Computed values

| Compound | Symmetry | System | Method | Remark | Result |
|---|---|---|---|---|---|
| B19 MoRh | Pmma | (011) top surface, current along [100], single crystal with fully diffuse surfaces | PBEsol + a Boltzmann size-effect model | not checked against measurements; its bulk resistivity comes from a calculation that missed its lab check; the lattice has imaginary phonons at 295 K in one or more functionals | electrical resistivity as a 5 nm thin film at 295 K 16.7 μΩ-cm; electrical resistivity as a 10 nm thin film at 295 K 14.1 μΩ-cm; electrical resistivity as a 20 nm thin film at 295 K 12.7 μΩ-cm |
| Ni2CaGe2 | I4/mmm | J ⟂ [010] within the (101) surface plane, single crystal, Fuchs-Sondheimer-type diffuse surfaces with p = 0 | r2SCAN + a Boltzmann size-effect model | not checked against measurements; its bulk resistivity comes from a calculation that missed its lab check | electrical resistivity as a 5 nm thin film at 295 K 28.0 μΩ-cm; electrical resistivity as a 10 nm thin film at 295 K 22.2 μΩ-cm; electrical resistivity as a 20 nm thin film at 295 K 19.3 μΩ-cm |
| Ta2N | P-3m1 | J ⟂ [-12-10] within the (10-10) surface plane, single crystal, Fuchs-Sondheimer-type diffuse surfaces with p = 0 | r2SCAN + a Boltzmann size-effect model | not checked against measurements; its bulk resistivity comes from a calculation that missed its lab check | electrical resistivity as a 5 nm thin film at 295 K 19.7 μΩ-cm; electrical resistivity as a 10 nm thin film at 295 K 16.0 μΩ-cm; electrical resistivity as a 20 nm thin film at 295 K 14.3 μΩ-cm |
| alpha-Ti | P63/mmc | (11-20) top surface, current along [0001], single crystal with fully diffuse surfaces | PBEsol + a Boltzmann size-effect model | the lattice has imaginary phonons at 295 K in one or more functionals | electrical resistivity as a 5 nm thin film at 295 K 59.6 μΩ-cm; electrical resistivity as a 10 nm thin film at 295 K 53.1 μΩ-cm; electrical resistivity as a 20 nm thin film at 295 K 50.1 μΩ-cm |
| C54 TiSi2 | - | orientation average, monocrystalline, completely diffuse surface scattering, lattice constants a < b < c | PBEsol + a Boltzmann size-effect model | not checked against measurements; its bulk resistivity comes from a calculation that missed its lab check | electrical resistivity as a 5 nm thin film at 295 K 22.6 μΩ-cm; electrical resistivity as a 10 nm thin film at 295 K 16.8 μΩ-cm; electrical resistivity as a 20 nm thin film at 295 K 13.7 μΩ-cm; electrical resistivity as a 50 nm thin film at 295 K 11.8 μΩ-cm |
| Ni2ScSi2 | I4/mmm | J ⟂ [010] within the (101) surface plane, single crystal, Fuchs-Sondheimer-type diffuse surfaces with p = 0 | r2SCAN + a Boltzmann size-effect model | not checked against measurements; its bulk resistivity comes from a calculation that missed its lab check | electrical resistivity as a 5 nm thin film at 295 K 18.6 μΩ-cm; electrical resistivity as a 10 nm thin film at 295 K 15.4 μΩ-cm; electrical resistivity as a 20 nm thin film at 295 K 13.7 μΩ-cm |
| Au5Sr | P6/mmm | (10-10) surface orientation, [0001] transport direction, no grain boundaries, purely diffuse surface scattering | r2SCAN + a Boltzmann size-effect model | not checked against measurements; its bulk resistivity comes from a calculation that missed its lab check | electrical resistivity as a 5 nm thin film at 295 K 14.3 μΩ-cm; electrical resistivity as a 10 nm thin film at 295 K 11.4 μΩ-cm; electrical resistivity as a 20 nm thin film at 295 K 9.84 μΩ-cm |
| AlTi2C MAX phase | P63/mmc | no grain boundaries, completely diffuse surface scattering, orientation average | r2SCAN + a Boltzmann size-effect model | not checked against measurements; its bulk resistivity comes from a calculation that missed its lab check | electrical resistivity as a 5 nm thin film at 295 K 42.0 μΩ-cm; electrical resistivity as a 10 nm thin film at 295 K 29.5 μΩ-cm; electrical resistivity as a 20 nm thin film at 295 K 22.7 μΩ-cm; electrical resistivity as a 50 nm thin film at 295 K 18.6 μΩ-cm |
| D022 Pd3Nb | I4/mmm | no grain boundaries, completely diffuse surface scattering, orientation average | PBEsol + a Boltzmann size-effect model | not checked against measurements; its bulk resistivity comes from a calculation that missed its lab check | electrical resistivity as a 5 nm thin film at 295 K 27.0 μΩ-cm; electrical resistivity as a 10 nm thin film at 295 K 20.3 μΩ-cm; electrical resistivity as a 20 nm thin film at 295 K 16.6 μΩ-cm; electrical resistivity as a 50 nm thin film at 295 K 14.4 μΩ-cm |
| Li2AuIn | F-43m | (110) top surface, current in that plane and perpendicular to [1-10], single crystal with fully diffuse surfaces | r2SCAN + a Boltzmann size-effect model | not checked against measurements; its bulk resistivity comes from a calculation that missed its lab check | electrical resistivity as a 5 nm thin film at 295 K 17.7 μΩ-cm; electrical resistivity as a 10 nm thin film at 295 K 13.5 μΩ-cm; electrical resistivity as a 20 nm thin film at 295 K 11.2 μΩ-cm |
| Pd2B | Pnnm | (100) surface orientation, [001] transport direction, no grain boundaries, purely diffuse surface scattering | r2SCAN + a Boltzmann size-effect model | not checked against measurements; its bulk resistivity comes from a calculation that missed its lab check | electrical resistivity as a 5 nm thin film at 295 K 39.9 μΩ-cm; electrical resistivity as a 10 nm thin film at 295 K 32.0 μΩ-cm; electrical resistivity as a 20 nm thin film at 295 K 27.5 μΩ-cm |
| h-TiAl2 | - | (111) top surface, current along [10-1], single crystal, fully diffuse surfaces, setting with a < b | r2SCAN + a Boltzmann size-effect model | not checked against measurements; its bulk resistivity comes from a calculation that missed its lab check | electrical resistivity as a 5 nm thin film at 295 K 38.8 μΩ-cm; electrical resistivity as a 10 nm thin film at 295 K 28.2 μΩ-cm; electrical resistivity as a 20 nm thin film at 295 K 22.4 μΩ-cm |
| CsCl-type OsSi | - | J ⟂ [10-1] within the (111) surface plane, single crystal, Fuchs-Sondheimer-type diffuse surfaces with p = 0 | r2SCAN + a Boltzmann size-effect model | not checked against measurements; its bulk resistivity comes from a calculation that missed its lab check | electrical resistivity as a 5 nm thin film at 295 K 22.5 μΩ-cm; electrical resistivity as a 10 nm thin film at 295 K 14.5 μΩ-cm; electrical resistivity as a 20 nm thin film at 295 K 9.92 μΩ-cm |
| CrB-type AlZr | - | J ⟂ [100] within the (010) surface plane, single crystal, Fuchs-Sondheimer-type diffuse surfaces with p = 0 | r2SCAN + a Boltzmann size-effect model | not checked against measurements; its bulk resistivity comes from a calculation that missed its lab check | electrical resistivity as a 5 nm thin film at 295 K 55.1 μΩ-cm; electrical resistivity as a 10 nm thin film at 295 K 48.7 μΩ-cm; electrical resistivity as a 20 nm thin film at 295 K 45.4 μΩ-cm |
| Heusler AlScPd2 | - | J ⟂ [1-10] within the (110) surface plane, single crystal, Fuchs-Sondheimer-type diffuse surfaces with p = 0 | r2SCAN + a Boltzmann size-effect model | not checked against measurements; its bulk resistivity comes from a calculation that missed its lab check; the lattice has imaginary phonons at 295 K in one or more functionals | electrical resistivity as a 5 nm thin film at 295 K 26.5 μΩ-cm; electrical resistivity as a 10 nm thin film at 295 K 23.8 μΩ-cm; electrical resistivity as a 20 nm thin film at 295 K 22.4 μΩ-cm |
| Heusler AlNbRu2 | - | J ⟂ [10-1] within the (111) surface plane, single crystal, Fuchs-Sondheimer-type diffuse surfaces with p = 0 | r2SCAN + a Boltzmann size-effect model | not checked against measurements; its bulk resistivity comes from a calculation that missed its lab check; it has a gap in HSE06, so may be no metal | electrical resistivity as a 5 nm thin film at 295 K 279 μΩ-cm; electrical resistivity as a 10 nm thin film at 295 K 175 μΩ-cm; electrical resistivity as a 20 nm thin film at 295 K 117 μΩ-cm |
| BeRh | Pm-3m | (110) surface orientation, [001] transport direction, no grain boundaries, purely diffuse surface scattering | r2SCAN + a Boltzmann size-effect model | not checked against measurements; its bulk resistivity comes from a calculation that missed its lab check | electrical resistivity as a 5 nm thin film at 295 K 10.7 μΩ-cm; electrical resistivity as a 10 nm thin film at 295 K 8.42 μΩ-cm; electrical resistivity as a 20 nm thin film at 295 K 7.17 μΩ-cm |
| L12 Mg3In | Pm-3m | averaged over orientations, single crystal with fully diffuse surfaces | r2SCAN+SOC + a Boltzmann size-effect model | not checked against measurements; its bulk resistivity comes from a calculation that missed its lab check | electrical resistivity as a 5 nm thin film at 295 K 15.3 μΩ-cm; electrical resistivity as a 10 nm thin film at 295 K 11.1 μΩ-cm; electrical resistivity as a 20 nm thin film at 295 K 8.70 μΩ-cm; electrical resistivity as a 50 nm thin film at 295 K 7.23 μΩ-cm |
| Co2YB2 | I4/mmm | (110) surface orientation, [1-10] transport direction, no grain boundaries, purely diffuse surface scattering | r2SCAN + a Boltzmann size-effect model | not checked against measurements; its bulk resistivity comes from a calculation that missed its lab check | electrical resistivity as a 5 nm thin film at 295 K 37.0 μΩ-cm; electrical resistivity as a 10 nm thin film at 295 K 25.6 μΩ-cm; electrical resistivity as a 20 nm thin film at 295 K 19.6 μΩ-cm |
| CuS2 | Pnnm | J ⟂ [010] within the (101) surface plane, single crystal, Fuchs-Sondheimer-type diffuse surfaces with p = 0 | r2SCAN + a Boltzmann size-effect model | not checked against measurements; its bulk resistivity comes from a calculation that missed its lab check | electrical resistivity as a 5 nm thin film at 295 K 29.6 μΩ-cm; electrical resistivity as a 10 nm thin film at 295 K 24.5 μΩ-cm; electrical resistivity as a 20 nm thin film at 295 K 22.0 μΩ-cm |
| V3B2 | P4/mbm | (100) surface orientation, [001] transport direction, no grain boundaries, purely diffuse surface scattering | r2SCAN + a Boltzmann size-effect model | not checked against measurements; its bulk resistivity comes from a calculation that missed its lab check | electrical resistivity as a 5 nm thin film at 295 K 16.3 μΩ-cm; electrical resistivity as a 10 nm thin film at 295 K 12.0 μΩ-cm; electrical resistivity as a 20 nm thin film at 295 K 9.44 μΩ-cm |
| YCo2Si2 | I4/mmm | (110) top surface, current in that plane and perpendicular to [1-10], single crystal with fully diffuse surfaces | r2SCAN + a Boltzmann size-effect model | not checked against measurements; its bulk resistivity comes from a calculation that missed its lab check | electrical resistivity as a 5 nm thin film at 295 K 14.8 μΩ-cm; electrical resistivity as a 10 nm thin film at 295 K 11.6 μΩ-cm; electrical resistivity as a 20 nm thin film at 295 K 9.73 μΩ-cm |
| CdAu3 | Pm-3m | no grain boundaries, completely diffuse surface scattering, orientation average | r2SCAN + a Boltzmann size-effect model | not checked against measurements; its bulk resistivity comes from a calculation that missed its lab check | electrical resistivity as a 5 nm thin film at 295 K 14.3 μΩ-cm; electrical resistivity as a 10 nm thin film at 295 K 10.4 μΩ-cm; electrical resistivity as a 20 nm thin film at 295 K 8.29 μΩ-cm; electrical resistivity as a 50 nm thin film at 295 K 6.99 μΩ-cm |
| NaTl-type ZnLi | Fd-3m | J ⟂ [1-10] within the (110) surface plane, single crystal, Fuchs-Sondheimer-type diffuse surfaces with p = 0 | r2SCAN + a Boltzmann size-effect model | not checked against measurements; its bulk resistivity comes from a calculation that missed its lab check | electrical resistivity as a 5 nm thin film at 295 K 14.2 μΩ-cm; electrical resistivity as a 10 nm thin film at 295 K 11.0 μΩ-cm; electrical resistivity as a 20 nm thin film at 295 K 9.16 μΩ-cm |
| CaCu5-type Cu5Y | - | (10-11) surface orientation, [-12-10] transport direction, no grain boundaries, purely diffuse surface scattering | r2SCAN + a Boltzmann size-effect model | not checked against measurements; its bulk resistivity comes from a calculation that missed its lab check | electrical resistivity as a 5 nm thin film at 295 K 23.6 μΩ-cm; electrical resistivity as a 10 nm thin film at 295 K 18.1 μΩ-cm; electrical resistivity as a 20 nm thin film at 295 K 15.0 μΩ-cm |
| Li2AgSn | F-43m | (110) top surface, current in that plane and perpendicular to [1-10], single crystal with fully diffuse surfaces | r2SCAN + a Boltzmann size-effect model | not checked against measurements; its bulk resistivity comes from a calculation that missed its lab check | electrical resistivity as a 5 nm thin film at 295 K 19.5 μΩ-cm; electrical resistivity as a 10 nm thin film at 295 K 14.5 μΩ-cm; electrical resistivity as a 20 nm thin film at 295 K 11.8 μΩ-cm |
| CaCu5-type Cu5Sr | P6/mmm | J ⟂ [-12-10] within the (10-11) surface plane, single crystal, Fuchs-Sondheimer-type diffuse surfaces with p = 0 | r2SCAN + a Boltzmann size-effect model | not checked against measurements; its bulk resistivity comes from a calculation that missed its lab check | electrical resistivity as a 5 nm thin film at 295 K 28.4 μΩ-cm; electrical resistivity as a 10 nm thin film at 295 K 19.5 μΩ-cm; electrical resistivity as a 20 nm thin film at 295 K 14.8 μΩ-cm |
| Ru2Si | Pnma | no grain boundaries, completely diffuse surface scattering, orientation average | RPBE + a Boltzmann size-effect model | not checked against measurements; its bulk resistivity comes from a calculation that missed its lab check | electrical resistivity as a 5 nm thin film at 295 K 60.5 μΩ-cm; electrical resistivity as a 10 nm thin film at 295 K 53.3 μΩ-cm; electrical resistivity as a 20 nm thin film at 295 K 49.8 μΩ-cm; electrical resistivity as a 50 nm thin film at 295 K 47.8 μΩ-cm |
| Ag | - | no grain boundaries, completely diffuse surface scattering, orientation average | r2SCAN + a Boltzmann size-effect model | - | electrical resistivity as a 5 nm thin film at 295 K 8.52 μΩ-cm; electrical resistivity as a 10 nm thin film at 295 K 5.45 μΩ-cm; electrical resistivity as a 20 nm thin film at 295 K 3.71 μΩ-cm; electrical resistivity as a 50 nm thin film at 295 K 2.54 μΩ-cm |
| Ni2SrGe | P63/mmc | no grain boundaries, completely diffuse surface scattering, orientation average | PBEsol + a Boltzmann size-effect model | not checked against measurements; its bulk resistivity comes from a calculation that missed its lab check | electrical resistivity as a 5 nm thin film at 295 K 70.4 μΩ-cm; electrical resistivity as a 10 nm thin film at 295 K 51.0 μΩ-cm; electrical resistivity as a 20 nm thin film at 295 K 40.7 μΩ-cm; electrical resistivity as a 50 nm thin film at 295 K 34.7 μΩ-cm |
| 6R-CaSi2 | R-3m | (11-20) top surface, current in that plane and perpendicular to [1-100], single crystal with fully diffuse surfaces | r2SCAN + a Boltzmann size-effect model | not checked against measurements; its bulk resistivity comes from a calculation that missed its lab check | electrical resistivity as a 5 nm thin film at 295 K 54.2 μΩ-cm; electrical resistivity as a 10 nm thin film at 295 K 42.5 μΩ-cm; electrical resistivity as a 20 nm thin film at 295 K 35.5 μΩ-cm |
| LiAg2Al | Fm-3m | (110) top surface, current along [1-10], single crystal with fully diffuse surfaces | r2SCAN + a Boltzmann size-effect model | not checked against measurements; its bulk resistivity comes from a calculation that missed its lab check | electrical resistivity as a 5 nm thin film at 295 K 11.0 μΩ-cm; electrical resistivity as a 10 nm thin film at 295 K 8.21 μΩ-cm; electrical resistivity as a 20 nm thin film at 295 K 6.52 μΩ-cm |